Calculated properties

Task: estimate the DFT-r2SCAN result for ordered Hf₀.₆Zr₀.₄N (R3̄m) (at 8 gigapascals).
Answer: volume change -2.708 %

Q: What does WC give for an isolated sheet of MnBi₂Se₂Te₂?
A: The orientationally averaged effective hole mass (harmonic average) is 0.221 m₀ and the max. atomic spin moment m_s is 4.032 μB.

Q: What does rVV10 give for ZnIn₂P₂I₂ (R3m)?
A: The ΔH_f is -0.27 eV/atom.

Task: estimate the PET-OMAD-S (machine-learned potential) result for AgCu5Sn2 (Pmm2) (-1.6% biaxial strain in the (001) plane).
Answer: strain energy per atom 2.974 meV atom⁻¹ and avg. in-plane stress (+ = tension) -2.111 GPa